First-principles data

Within vdW-DF, CuSn2Zn3O6 in Pmm2, orthorhombic (at 6 GPa) is found to have a mean density of states in a window of roughly ±0.4 eV centred on E_F of 0.177 states/eV per atom. Within LDA, a two-dimensional (2D) nanosheet of CrMoO6 (+1% biaxial strain in its plane) (remark: doubtful) is found to have a conduction band minimum below the vacuum level of 7.8 eV.